First-principles data

According to r²SCAN + Boltzmann transport with a constant relaxation time, D0a Cu3Ti (crystal structure from r2SCAN, cell edges a, c, b in order of increasing length) (remark: this method missed its lab check on Hall coefficients for a constant mean free path; the mean Hall coefficient's sign depends on the scattering that is assumed; so anisotropic that a polycrystal's value can lie far from the mean) has an ordinary weak-field Hall coefficient at 295 K (negative if electron-like) (field along a) of -1.42 ×10⁻¹⁰ m³/C, an ordinary weak-field Hall coefficient at 295 K (negative if electron-like) (field along b) of -0.367 ×10⁻¹⁰ m³/C, an ordinary weak-field Hall coefficient at 295 K (negative if electron-like) (field along c) of -0.378 ×10⁻¹⁰ m³/C and an ordinary weak-field Hall coefficient at 295 K (negative if electron-like) (averaged over directions) of -0.722 ×10⁻¹⁰ m³/C. At the HSE06 + Boltzmann transport with a constant mean free path level, Mo6S8Sb [R-3] (r2SCAN-optimized geometry) (remark: the same calculation in r2SCAN missed its lab check; a component's sign depends on the scattering that is assumed; so anisotropic that a polycrystal's value can lie far from the mean) shows an ordinary weak-field Hall coefficient at 295 K (negative if electron-like) (field along a) of 6.08 ×10⁻¹⁰ m³/C, an ordinary weak-field Hall coefficient at 295 K (negative if electron-like) (field along c) of 5.28 ×10⁻¹⁰ m³/C and an ordinary weak-field Hall coefficient at 295 K (negative if electron-like) (averaged over directions) of 5.81 ×10⁻¹⁰ m³/C. According to r²SCAN + Boltzmann transport with a constant relaxation time, CuLuSb2 [P4/nmm] (r2SCAN-optimized geometry) (remark: this method missed its lab check on Hall coefficients for a constant mean free path; the mean Hall coefficient's sign depends on the scattering that is assumed; so anisotropic that a polycrystal's value can lie far from the mean) has an ordinary weak-field Hall coefficient at 295 K (negative if electron-like) (field along a) of -4.84 ×10⁻¹⁰ m³/C, an ordinary weak-field Hall coefficient at 295 K (negative if electron-like) (field along c) of 0.702 ×10⁻¹⁰ m³/C and an ordinary weak-field Hall coefficient at 295 K (negative if electron-like) (averaged over directions) of -3.00 ×10⁻¹⁰ m³/C. At the LAK + Boltzmann transport with a constant relaxation time level, Pd2B [Pnnm] (r2SCAN structure, axes c < a < b) (remark: the same calculation in r2SCAN missed its lab check on Hall coefficients for a constant mean free path; so anisotropic that a polycrystal's value can lie far from the mean) shows an ordinary weak-field Hall coefficient at 295 K (negative if electron-like) (field along a) of 1.84 ×10⁻¹⁰ m³/C, an ordinary weak-field Hall coefficient at 295 K (negative if electron-like) (field along b) of -0.212 ×10⁻¹⁰ m³/C, an ordinary weak-field Hall coefficient at 295 K (negative if electron-like) (field along c) of 1.08 ×10⁻¹⁰ m³/C and an ordinary weak-field Hall coefficient at 295 K (negative if electron-like) (averaged over directions) of 0.904 ×10⁻¹⁰ m³/C. According to r²SCAN + SOC + Boltzmann transport with a constant mean free path, Mo2Ni6P3 [Pmmn] (crystal structure from r2SCAN, cell edges a, c, b in order of increasing length) (remark: the same calculation in r2SCAN missed its lab check) has an ordinary weak-field Hall coefficient at 295 K (negative if electron-like) (field along a) of 4.46 ×10⁻¹⁰ m³/C, an ordinary weak-field Hall coefficient at 295 K (negative if electron-like) (field along b) of 7.11 ×10⁻¹⁰ m³/C, an ordinary weak-field Hall coefficient at 295 K (negative if electron-like) (field along c) of 4.36 ×10⁻¹⁰ m³/C and an ordinary weak-field Hall coefficient at 295 K (negative if electron-like) (averaged over directions) of 5.31 ×10⁻¹⁰ m³/C. At the r²SCAN + SOC + Boltzmann transport with a constant mean free path level, Ni3Sb [Pmmn] (r2SCAN structure, axes a < c < b) (remark: the same calculation in r2SCAN missed its lab check) shows an ordinary weak-field Hall coefficient at 295 K (negative if electron-like) (field along a) of 0.832 ×10⁻¹⁰ m³/C, an ordinary weak-field Hall coefficient at 295 K (negative if electron-like) (field along b) of -0.595 ×10⁻¹⁰ m³/C, an ordinary weak-field Hall coefficient at 295 K (negative if electron-like) (field along c) of 0.186 ×10⁻¹⁰ m³/C and an ordinary weak-field Hall coefficient at 295 K (negative if electron-like) (averaged over directions) of 0.141 ×10⁻¹⁰ m³/C. According to LAK + Boltzmann transport with a constant relaxation time, ε-ZrH2 [I4/mmm] (r2SCAN structure) (remark: the same calculation in r2SCAN missed its lab check on Hall coefficients for a constant mean free path) has an ordinary weak-field Hall coefficient at 295 K (negative if electron-like) (field along a) of -5.00 ×10⁻¹⁰ m³/C, an ordinary weak-field Hall coefficient at 295 K (negative if electron-like) (field along c) of -11.8 ×10⁻¹⁰ m³/C and an ordinary weak-field Hall coefficient at 295 K (negative if electron-like) (averaged over directions) of -7.28 ×10⁻¹⁰ m³/C. According to PBEsol + Boltzmann transport with a constant relaxation time, AuLuSi [P-6m2] (r2SCAN-optimized geometry) (remark: the same calculation in r2SCAN missed its lab check on Hall coefficients for a constant mean free path; the mean Hall coefficient's sign depends on the scattering that is assumed) has an ordinary weak-field Hall coefficient at 295 K (negative if electron-like) (field along a) of 24.8 ×10⁻¹⁰ m³/C, an ordinary weak-field Hall coefficient at 295 K (negative if electron-like) (field along c) of 74.3 ×10⁻¹⁰ m³/C and an ordinary weak-field Hall coefficient at 295 K (negative if electron-like) (averaged over directions) of 41.3 ×10⁻¹⁰ m³/C. According to r²SCAN + SOC + Boltzmann transport with a constant mean free path, Ge3PtSr [I4mm] (r2SCAN-optimized geometry) (remark: the same calculation in r2SCAN missed its lab check) has an ordinary weak-field Hall coefficient at 295 K (negative if electron-like) (field along a) of 0.242 ×10⁻¹⁰ m³/C, an ordinary weak-field Hall coefficient at 295 K (negative if electron-like) (field along c) of 3.62 ×10⁻¹⁰ m³/C and an ordinary weak-field Hall coefficient at 295 K (negative if electron-like) (averaged over directions) of 1.37 ×10⁻¹⁰ m³/C. At the PBEsol + Boltzmann transport with electron-phonon scattering level, Heusler AlNi2Sc (remark: the same calculation in r2SCAN missed its lab check on Hall coefficients for a constant mean free path) shows an ordinary weak-field Hall coefficient at 295 K (negative if electron-like) of 1.41 ×10⁻¹⁰ m³/C and a phonon-limited Hall mobility at 295 K of 11 cm²/(V s). At the LAK + Boltzmann transport with a constant mean free path level, beta-AlLi (r2SCAN-optimized geometry) (remark: the same calculation in r2SCAN missed its lab check; the mean Hall coefficient's sign depends on the scattering that is assumed) shows an ordinary weak-field Hall coefficient at 295 K (negative if electron-like) of 1.23 ×10⁻¹⁰ m³/C. At the LAK + Boltzmann transport with a constant mean free path level, rock-salt ScSe (r2SCAN-optimized geometry) (remark: the same calculation in r2SCAN missed its lab check; the lattice has imaginary phonons at 295 K in one or more functionals) shows an ordinary weak-field Hall coefficient at 295 K (negative if electron-like) of -1.98 ×10⁻¹⁰ m³/C. According to r²SCAN + Boltzmann transport with a constant mean free path, Li2PtSb [F-43m] (r2SCAN-optimized geometry) (remark: this method missed its lab check) has an ordinary weak-field Hall coefficient at 295 K (negative if electron-like) of 2.54 ×10⁻¹⁰ m³/C. According to HSE06 + Boltzmann transport with a constant relaxation time, Rh2Ta [Pnma] (r2SCAN-relaxed structure, b < a < c) (remark: the same calculation in r2SCAN missed its lab check on Hall coefficients for a constant mean free path) has an ordinary weak-field Hall coefficient at 295 K (negative if electron-like) (field along a) of 6.67 ×10⁻¹⁰ m³/C, an ordinary weak-field Hall coefficient at 295 K (negative if electron-like) (field along b) of 13.7 ×10⁻¹⁰ m³/C, an ordinary weak-field Hall coefficient at 295 K (negative if electron-like) (field along c) of 18.9 ×10⁻¹⁰ m³/C and an ordinary weak-field Hall coefficient at 295 K (negative if electron-like) (averaged over directions) of 13.1 ×10⁻¹⁰ m³/C. According to LAK + Boltzmann transport with a constant mean free path, C5Y4 [Pbam] (r²SCAN meta-GGA geometry, axes labelled b, a, c from longest to shortest) (remark: the same calculation in r2SCAN missed its lab check) has an ordinary weak-field Hall coefficient at 295 K (negative if electron-like) (field along a) of -2.12 ×10⁻¹⁰ m³/C, an ordinary weak-field Hall coefficient at 295 K (negative if electron-like) (field along b) of -4.08 ×10⁻¹⁰ m³/C, an ordinary weak-field Hall coefficient at 295 K (negative if electron-like) (field along c) of 10.3 ×10⁻¹⁰ m³/C and an ordinary weak-field Hall coefficient at 295 K (negative if electron-like) (averaged over directions) of 1.36 ×10⁻¹⁰ m³/C. At the HSE06 + Boltzmann transport with a constant mean free path level, RhSnY [P-62m] (r2SCAN-optimized geometry) (remark: the same calculation in r2SCAN missed its lab check; a component's sign depends on the scattering that is assumed; so anisotropic that a polycrystal's value can lie far from the mean) shows an ordinary weak-field Hall coefficient at 295 K (negative if electron-like) (field along a) of 1.07 ×10⁻¹⁰ m³/C, an ordinary weak-field Hall coefficient at 295 K (negative if electron-like) (field along c) of 6.73 ×10⁻¹⁰ m³/C and an ordinary weak-field Hall coefficient at 295 K (negative if electron-like) (averaged over directions) of 2.95 ×10⁻¹⁰ m³/C.